First-principles data

Calculations on L1₁-ordered CuPt with GGA-PBE yield a mean Fermi velocity ⟨v_F⟩ of 7.620 10⁵ m/s, a directionally averaged bare plasma frequency of 7.089 eV, a Drude plasma frequency for light polarized in the basal plane of 7.938 eV, a c-axis Drude plasma frequency of 4.973 eV, a ρ_0λ averaged over transport directions of 8.044 10⁻¹⁶ Ω m² and an ab-plane ρ × λ of 6.545 10⁻¹⁶ Ω m².
Calculations on rhombohedral AsGaInN [R3m, No. 160] with LAK (remark: doubtful) yield a mean Fermi velocity ⟨v_F⟩ of 3.524 10⁵ m/s.
Calculations on trigonal CuIn₂ [P-3m1, No. 164] with LDA (remark: doubtful) yield a mean Fermi velocity ⟨v_F⟩ of 10.57 10⁵ m/s.
Calculations on B2 AgLi with GGA-PBEsol (remark: doubtful) yield a mean Fermi velocity ⟨v_F⟩ of 8.723 10⁵ m/s.
Calculations on cubic OsZr [Pm-3m, No. 221] with AM05 (remark: doubtful) yield a mean Fermi velocity ⟨v_F⟩ of 7.248 10⁵ m/s.
With MS2, we obtain for CsCl-type MgPd [Pm-3m, No. 221] (+2% (001) biaxial strain, out-of-plane dimension fixed) (remark: doubtful) a mean Fermi velocity ⟨v_F⟩ of 6.072 10⁵ m/s and a strain energy of 6.214 meV atom⁻¹.
Calculations on ZnSe [Fm-3m] with GGA-PBEsol yield a mean Fermi velocity ⟨v_F⟩ of 5.150 10⁵ m/s and a ΔE relative to the ZB phase of 257.3 meV atom⁻¹.
With WC, we obtain for hcp Ag [P6₃/mmc, No. 194] (remark: doubtful) a mean Fermi velocity ⟨v_F⟩ of 12.78 10⁵ m/s.